First-principles data

orthorhombic PTaO4 (Cmmm, #65), under uniaxial strain of +3% in the [010] direction / PBEsol / lowest optical phonon frequency at Γ (imaginary shown as negative) 167.9 cm⁻¹
rhombohedral HgNi4Mn2Ge (R-3m, #166) / SevenNet-l3i5 (machine-learned potential) / lowest optical phonon frequency at Γ (imaginary shown as negative) 70.88 cm⁻¹
orthorhombic AlGaScN3 (Imm2, #44) / PBE / lowest optical phonon frequency at Γ (imaginary shown as negative) 120.8 cm⁻¹ / average electronic part of the relative permittivity 8.027 / orientationally averaged refractive index in the long-wavelength limit 2.833
tetragonal ordered Hf0.5Ti0.5O2 (P-4m2, #115) / PBE / lowest optical phonon frequency at Γ (imaginary shown as negative) -138.0 cm⁻¹
TaNbMo2Al12 (Pmmm) / MACE-MPA-0 (machine-learned potential) / lowest optical phonon frequency at Γ (imaginary shown as negative) 127.3 cm⁻¹
HfTiNb2N4 (P2/m) / MACE-MPA-0 (machine-learned potential) / lowest optical phonon frequency at Γ (imaginary shown as negative) -74.95 cm⁻¹
gray antimony (Sb) / PBEsol / lowest optical phonon frequency at Γ (imaginary shown as negative) 92.73 cm⁻¹
hexagonal AlInO3 (P63/mmc, #194) / PBE / lowest optical phonon frequency at Γ (imaginary shown as negative) 90.45 cm⁻¹
cubic double perovskite NbYBa2O6, (110)-plane biaxial strain: -0.75% / PBE / lowest optical phonon frequency at Γ (imaginary shown as negative) -96.05 cm⁻¹ / average electronic part of the relative permittivity 4.803 / orientationally averaged refractive index in the long-wavelength limit 2.192
TiSe2, two-dimensional (2D) nanosheet, strained -1.5% along both in-plane axes / PET-MAD-S 1.6 (machine-learned potential) / lowest optical phonon frequency at Γ (imaginary shown as negative) 53.81 cm⁻¹
monoclinic Ti3Hf2B2C3 (Cm, #8) / PET-OMat-S (machine-learned potential) / lowest optical phonon frequency at Γ (imaginary shown as negative) 153.6 cm⁻¹
orthorhombic Nb3TaAs2P2 (Pmm2, #25) / PET-MAD-S 1.6 (machine-learned potential) / lowest optical phonon frequency at Γ (imaginary shown as negative) 72.43 cm⁻¹
sulvanite-type Cu3TaSe4 (P-43m), +0.8% uniaxial strain along [111] / PBEsol / lowest optical phonon frequency at Γ (imaginary shown as negative) 74.50 cm⁻¹ / average electronic part of the relative permittivity 7.483 / orientationally averaged refractive index in the long-wavelength limit 2.736 / birefringence Δn (ne − no) 0.008
trigonal NiCo2W3 (P-3m1, #164) / EAM (force field) / lowest optical phonon frequency at Γ (imaginary shown as negative) 106.8 cm⁻¹
antiperovskite Ca3SnO (Pm-3m), +4.5% shear strain between [001] and [110] / PBEsol / lowest optical phonon frequency at Γ (imaginary shown as negative) 102.2 cm⁻¹
orthorhombic AlIn2As3 (Imm2, #44), keeping the In2GaAs3 lattice / PET-OMat-S (machine-learned potential) / lowest optical phonon frequency at Γ (imaginary shown as negative) 55.35 cm⁻¹